Calculated properties

With r2SCAN+rVV10 on rescaled PBEsol geometries, we obtain for the (1 1 -1) face of WSi2 (tungsten silicide) (C11b structure, unreconstructed, vicinal to (110), third lowest-energy edge termination in PBEsol at midway chemical potentials, whose least coordinated atom is W with 5 neighbours, with 1 fewer Si atom per period than the crystal and its terraces would have) (remark: not checked against measurements) a surface energy (chemical potentials midway between the pure elements' limits) of 3.38 J/m².
With ωB97M-V//ωB97X-D3(BJ), we obtain for gaseous MoOS (name: oxosulfidomolybdenum) a ground-state spin multiplicity of 3.
With PBEsol ΔSCF on r2SCAN+rVV10 geometries, we obtain for a Cl atom (bonded to Mo; one of 2 alike) of intact adsorbed MoOCl4 on hydroxylated monoclinic HfO2(-111), with 2.3 terminal OH and 2.3 bridging OH per nm² (coverage 0.76 per nm²) (remark: not checked against measurements; partly dissociated, with a bond stretched by over 18%; a bond of the surface opens; less sure, as electrons probably drifted into a level that the hole pulls down) a core-level Cl 2p3/2 binding-energy shift (relative to Cl bonded to Mo in gaseous MoOCl4) of -2.22 eV.
Calculations on a surface Si atom (bonded to 3 Si, and to O of the adsorbate; 2.6 Å below the adsorbate-free surface's top heavy atom; one of 3 alike) beside reacted RuO4 (split into O2Ru (on Si) and 2 × O (on Si)) on (2×1)-reconstructed Si(100) surface with each dimer atom capped by one H (surface concentration Γ = 0.85 nm⁻²) with HSE06 ΔSCF on r2SCAN+rVV10 geometries (remark: its lab check passed, but had no case like this; other products may be lower) yield a core-level Si 2p3/2 binding energy (from the vacuum level of the adsorbate-free surface, calibrated to one measured line) of 104.62 eV and a core-level Si 2p3/2 binding-energy shift (relative to the substrate's own line) of 0.71 eV.